Calculated properties

formula	case	theory	remark	quadrupole coupling C_Q of ⁷¹Ga [MHz]
low-density amorphous structure of InGaZnO4 at 5.24 grams per cubic centimetre	Ga atom (bonded to 4 O at 1.81 to 1.86 Å), quenched structure 7, no defects	r2SCAN with semicore states	such values missed their lab check; a learned potential made the glass	12.6